{"compound": "LaLi₂CsI₆", "space_group": "R3", "method": "DFT-PBEsol", "volume per atom [Å³ per atom]": 38}
{"compound": "WCaO₄", "space_group": "I4₁/amd", "method": "M06-SX", "computed band gap E_g [eV]": 6.6}
{"compound": "Ti₄Ag", "space_group": "I4/mmm", "method": "DFT-r2SCAN", "remark": "without LO-TO splitting", "maximum zone-center phonon frequency (no LO-TO splitting) [cm^-1]": 250}
{"compound": "TlK₂Cl₃", "space_group": "Immm", "system": "+1% biaxial strain in the (100) plane", "method": "DFT-HSE06", "computed E_g (direct) [eV]": 4.947, "ΔE vs. the undeformed cell [meV atom⁻¹]": 0.624, "half-trace of the in-plane stress tensor (compression negative) [GPa]": 0.299}
{"compound": "CoAuIn3", "space_group": "P3m1", "method": "MS2", "volume per atom [Å³ per atom]": 19}
{"compound": "Hf₃GeO₈", "space_group": "I-42m", "method": "DFT-PBEsol", "relative permittivity ε_r (electronic contribution, averaged over directions)": 4.948, "directionally averaged long-wavelength refractive index": 2.224, "birefringence (n_e − n_o)": -0.084}
{"compound": "Sn₃CuSr₂", "space_group": "Cm", "method": "MACE-MPA-0 (machine-learned potential)", "lowest zone-center optical phonon frequency (negative if imaginary) [cm^-1]": 55.01}
{"compound": "Cd3ZnSTe3", "space_group": "R3m", "method": "PET-OMat-S+D3(BJ) (machine-learned potential)", "volume per atom [Å³ per atom]": 31}
{"compound": "Ag₂AsS₃", "space_group": "Imm2", "method": "MACE-MPA-0 (machine-learned potential)", "remark": "without LO-TO splitting", "maximum zone-center phonon frequency (no LO-TO splitting) [cm^-1]": 334}
{"compound": "TlGaF4", "space_group": "P4/mmm", "method": "DFT-PBEsol", "remark": "doubtful: two programs disagree under PBEsol", "volume per atom [Å³ per atom]": 16}
{"compound": "CrB-type MoB", "method": "DFT-r2SCAN", "distance from boron to the furthest atom in its first coordination sphere [Å]": 1.846}
{"compound": "NaLi3Zn2Ge2Se8", "space_group": "P1", "method": "DFT-HSE06", "computed band gap E_g [eV]": 2.8}